Calculated properties

InP:Cd ([Cd] = 9×10¹⁴ cm⁻³, ε = +0.53%); VASP (r²SCAN); binding energy 42.9 meV; rms radius 2.39 nm; freeze-out temperature 78.0 K
WS2, doped with 10^20.05 cm⁻³ Nb, grown at 1100 °C with anion share 0.5; VASP (PBEsol with hybrid band edges) (remark: an upper limit); log10 of the compensating charge per cm³ 12
HO-Si-CH2-Si-NH2 dimer configuration (strain ε = +1%); r²SCAN ΔSCF with a full core hole; N 1s shift 0.53 eV; Si 2p shift of the right atom 0.99 eV
Sc2MgZrAs4 (R3m); r²SCAN; formation energy -1.27 eV per atom